| Crystal | Space group | Case | Theory | Result |
|---|---|---|---|---|
| Na4AlZrSi2O8(PO4) | Cc | calcium replacing sodium | the study of a defect in HSE06 (on r2SCAN's structures) | dopant donor level below the conduction-band bottom, by HSE06 0.62 eV |
| Ba2Hf3Nb4O18 | P21/c | F on O's site | the study of a defect in HSE06 (on r2SCAN's structures) | dopant donor level below the conduction-band bottom, by HSE06 0.82 eV; defect's deepest level by HSE06, from the nearer band edge 0.82 eV |
| lanthanum orthoantimonate (LaSbO4) | P21/c | tellurium replacing antimony | the study of a defect in HSE06 (with r2SCAN+rVV10's lattice and size correction) | dopant donor level below the conduction-band bottom, by HSE06 1.45 eV; defect's acceptor level by HSE06, above the valence-band top 2.74 eV; defect's deepest level by HSE06, from the nearer band edge 1.45 eV |